Q: What does r2SCAN+rVV10 give for the (001) facet of monoclinic CuMg$_{2}$InSe$_{4}$ in Cm (Cu-terminated, with Se beneath, from the bulk band edges)?
A: The CBM depth below vacuum is 4.28 eV.

Q: What does r2SCAN with HSE06 band edges give for oxygen-site nitrogen (N$_\text{O}$) in trigonal ordered Ba$_{0.5}$Sr$_{0.5}$ZnOSe in P3m1 (1c site (2/3, 1/3, 0.93))?
A: The number of unpaired electrons per defect of charge +1 is 2, the number of unpaired electrons per defect of charge 0 is 1 and the number of unpaired electrons per defect of charge -1 is 0.00.

Q: What does r2SCAN with HSE06 band edges give for interstitial Sr in rock-salt SrO in Fm-3m (in the growth that favours it most) (remark: further charges may be stable)?
A: The midgap formation energy is 3.69 eV.

Task: estimate the r2SCAN result for the (001) facet of K2NiF4-type Ca$_{2}$GeO$_{4}$ (O-terminated, with Ca beneath, from the bulk band edges).
Answer: E$_{vac}$ − E$_{VBM}$ 4.62 eV